DFT results

- Au2Cl5K8Te [Cmmm], two widely spaced dopants: BEEF-vdW net magnetic moment of the simulation cell (spin only) 2 μB, maximum spin magnetic moment on a single atom 0.423 μB
- Cs2Au2SnS4 [C2/c], Bi substituting for Sn, 1 in 4: mBEEF net magnetic moment of the simulation cell (spin only) 1.008 μB, maximum spin magnetic moment on a single atom 0.140 μB
- MgAg2MnO4 [P2/m], neutral Ag-on-Mn antisite, 32-atom cell: TASK net magnetic moment of the simulation cell (spin only) 9.922 μB, maximum spin magnetic moment on a single atom 3.156 μB
- CaO5V2 [P21/m], Hf(Ca) center, sublattice concentration 1/4: PBEsol (remark: doubtful: it relaxed to a cell whose proportions differ from the given one's by over 8%) net magnetic moment of the simulation cell (spin only) 0.213 μB, maximum spin magnetic moment on a single atom 1.059 μB
- ZrS3 (zirconium trisulfide) [P21/m], Fe(S) center (site 1 of 3), with 2.78% iron: LDA net magnetic moment of the simulation cell (spin only) 2 μB, maximum spin magnetic moment on a single atom 2.217 μB
- F6InLa [Fm-3m], neutral H(i) center, cell size N_atoms = 32: MS1 net magnetic moment of the simulation cell (spin only) 1 μB
- ZnMoO4 [P2/c], Ta substituting for Mo, 1 in 4: PBEsol (remark: doubtful: the moment doesn't fit the electron count, so bands are partly filled on this k-mesh) net magnetic moment of the simulation cell (spin only) 0.867 μB, maximum spin magnetic moment on a single atom 0.108 μB
- AsFrZn [P63/mmc], In(Zn) center, sublattice concentration 1/8: PBEsol (remark: doubtful) net magnetic moment of the simulation cell (spin only) 0.111 μB, maximum spin magnetic moment on a single atom 0.010 μB